Task: estimate the r²SCAN result for an O atom (bonded to 4 In; 3.37 Å from the defect) at an O vacancy (charge +2; the missing O was bonded to 3 In; nearest metals In at 2.3 Å, In at 2.4 Å, In at 2.5 Å, Zn at 3.2 Å and In at 3.4 Å) in amorphous oxide with a metal composition of In:Ga:Zn = 2:1:2 (remark: not checked against measurements; a learned potential made the glass; includes a lasting rearrangement of the glass; without the cell's charged background, about 0.2 eV higher per unit of positive charge; with the core hole its sign may differ).
Answer: initial-state O 1s core-level shift (CLS) from the mean O binding energy in the defect-free film 0.52 eV and change in the atom's initial-state O 1s binding energy on introducing the defect 0.07 eV

Q: What does r2SCAN on r2SCAN+rVV10 geometries give for an O atom (in O3Ru; bonded to Ru) of reacted RuO4 (split into O2Ru (on Ge and Si), O (on Si) and O (on Ge and Si)) on Si0.5Ge0.5(100) with all dimers as OH–Si–Ge–H, alternating in orientation along the row (surface concentration Γ = 0.82 nm⁻²) (remark: one random arrangement of the alloy; other products may be lower; less sure, as electrons probably drifted into a level that the hole pulls down)?
A: The atoms-in-molecules (AIM) charge on O with the core vacancy present and its charge counted is -0.47 e and the increase in the adsorbate's Bader electron population with the core hole (an overestimate of the charge transfer) is 0.72.

Q: What does r2SCAN-D4/SMD//B3LYP-D4 with 12 explicit outer waters give for the aqueous equilibrium [NbO(O2)2(H2O)2]⁻ + H2O2 ⇌ [Nb(O2)3(H2O)2]⁻ + H2O (ligand, in any protonation state: peroxide) (remark: not checked against measurements, and ωB97M-V/SMD's mean absolute error on binding constants is 2.5 log units)?
A: The log K value for the reaction at 25 °C is 3.6.

Q: What does PBEsol on HSE06 geometries give for Si on La's site in hexagonal La2O3 [P-3m1] (charge 0, spin 1/2, about Cs symmetry, nucleus: La with 7 O at 2.39 to 2.85 Å, with the most spin, mean of 2 alike) (remark: this charge is never the stable one; probably depends on the cell's size)?
A: The integrated spin magnetization in the atom's Voronoi volume is 0.120 electrons.